Calculated properties

With SOGGA, we obtain for Ga3AsSb2 [F222] a density of states within about 0.4 eV of the Fermi energy of 0.396 states/eV per atom.
With r²SCAN, we obtain for Nb₃V₃Ru₂ [C2/m] (2 + 2 superlattice) a density of states within about 0.4 eV of the Fermi energy of 0.672 states/eV per atom.
With DFT-LDA, we obtain for bct Sn [I4/mmm] a density of states within about 0.4 eV of the Fermi energy of 0.540 states/eV per atom.
Calculations on Y2SnGe [Amm2] (1 + 1 superlattice) with HSE yield a density of states within about 0.4 eV of the Fermi energy of 0.414 states/eV per atom.
With HSE, we obtain for La2NiPtGe4 [Amm2] (1 + 1 superlattice) a density of states within about 0.4 eV of the Fermi energy of 0.324 states/eV per atom.
With r²SCAN, we obtain for α′-Ag₃In a density of states within about 0.4 eV of the Fermi energy of 0.289 states/eV per atom.
Calculations on PdRu [P6̄m2] (1 + 1 superlattice) with r²SCAN yield a density of states within about 0.4 eV of the Fermi energy of 1.350 states/eV per atom.
With HSE, we obtain for CoIr₂Si₂ [P3̄m1] a density of states within about 0.4 eV of the Fermi energy of 0.191 states/eV per atom, a G_Hill of 120.8 GPa, a VRH Young's modulus of 312.4 GPa, an elastic constant C11 of 391.2 GPa, an elastic constant C12 of 180.9 GPa and an elastic constant C13 of 161.7 GPa.
Calculations on Ag₃Sn [Imm2] with GGA-PBEsol yield a density of states within about 0.4 eV of the Fermi energy of 0.279 states/eV per atom.
Calculations on BaSrCu2Si4 [C2/m] (2 + 2 superlattice) with r2SCAN+D4 yield a density of states within about 0.4 eV of the Fermi energy of 0.360 states/eV per atom.
With LAK, we obtain for HfNbSeSTe₂ [P3m1] (2 + 2 superlattice) a density of states within about 0.4 eV of the Fermi energy of 0.431 states/eV per atom.
Calculations on tetragonal zirconium trialuminide with WC yield a density of states within about 0.4 eV of the Fermi energy of 0.273 states/eV per atom.
With DFT-LDA, we obtain for In4AlBP2Bi4 [C222] (1 + 1 superlattice) a density of states within about 0.4 eV of the Fermi energy of 0.135 states/eV per atom.
With r²SCAN, we obtain for YLu [P6̄m2] (3 + 3 superlattice) a density of states within about 0.4 eV of the Fermi energy of 1.558 states/eV per atom.
Calculations on W₂RhCo [P4/mmm] with GGA-PBEsol yield a density of states within about 0.4 eV of the Fermi energy of 0.704 states/eV per atom.
With MS1, we obtain for YErPd₂As₂P₂ [P4mm] (1 + 1 superlattice) (remark: doubtful: the run may have ended in a false, metastable or unconverged electronic or spin state) a density of states within about 0.4 eV of the Fermi energy of 0.933 states/eV per atom, a DOS spin polarization near EF of -30.36 % and a maximum atom-resolved spin moment of 2.809 μB.
Calculations on Ti₂Pt₂CuPdAu₂ [P4̄m2] (1 + 1 superlattice) with GGA-PBEsol yield a density of states within about 0.4 eV of the Fermi energy of 0.596 states/eV per atom.
With r²SCAN, we obtain for Sc4SbAsS2 [R-3m] (2 + 2 superlattice) a density of states within about 0.4 eV of the Fermi energy of 0.408 states/eV per atom.
Calculations on AlB2-type niobium diboride [P6/mmm] with r²SCAN yield a density of states within about 0.4 eV of the Fermi energy of 0.332 states/eV per atom, a G_Hill of 211.3 GPa, a VRH Young's modulus of 512.2 GPa, an elastic constant C11 of 610.6 GPa, an elastic constant C12 of 122.0 GPa and an elastic constant C13 of 192.0 GPa. In experiments on it, the Young's modulus is 637 GPa (298 K).
Calculations on CaCoAuSiGe [P-4m2] (4 + 4 superlattice) with r²SCAN yield a density of states within about 0.4 eV of the Fermi energy of 0.414 states/eV per atom, a DOS spin polarization near EF of -10.77 % and a maximum atom-resolved spin moment of 1.598 μB.
Calculations on Hf₄PdCu [Cmmm] with r²SCAN yield a density of states within about 0.4 eV of the Fermi energy of 0.599 states/eV per atom.
With r²SCAN, we obtain for TaMoVCrC₂ [Pm] (2 + 2 superlattice) a density of states within about 0.4 eV of the Fermi energy of 0.617 states/eV per atom.
Calculations on Ir₄Rh [I4/m] with PBEsol+SOC yield a density of states within about 0.4 eV of the Fermi energy of 1.040 states/eV per atom.
Calculations on MnCo2Sn [Fm-3m] with DFT-LDA yield a density of states within about 0.4 eV of the Fermi energy of 0.518 states/eV per atom, a DOS spin polarization near EF of 29.70 % and a maximum atom-resolved spin moment of 3.163 μB. Measurements on it find an ordered moment of 4 μB (L2_1, for Mn).